{"compound": "Y6Fe13Sn", "space_group": "I4/mcm", "method": "DFT-r2SCAN", "bulk modulus [GPa]": 83}
{"compound": "MgSi2O5", "space_group": "P2/c", "method": "DFT-r2SCAN", "bulk modulus [GPa]": 87}
{"compound": "Lu2MgO4", "space_group": "Fd-3m", "method": "DFT-r2SCAN", "bulk modulus [GPa]": 136}
{"compound": "Sc3TiRh4BiTe3", "space_group": "P-43m", "method": "r2SCAN+rVV10", "bulk modulus [GPa]": 128}